First-principles data

crystal & space group & method & result \\
\hline
defect chalcopyrite CdIn2Se4 & I-4 & r2SCAN+rVV10 & bulk modulus B$_{0}$ 33 GPa \\
Sc5 Te8 & C2/m, #12 & r2SCAN+rVV10 & bulk modulus B$_{0}$ 39 GPa \\
Bi2 Sb2 Se3 & R$\bar{3}$m, #166 & r2SCAN+D4 & G 18 GPa; Young's modulus 45 GPa \\
Co1 O8 V2 Zn2 & Cmce, #64 & derived from displacements and Berry phases for the dielectric response (r2SCAN+U) & frequency of the softest polar mode 109 cm^-1 \\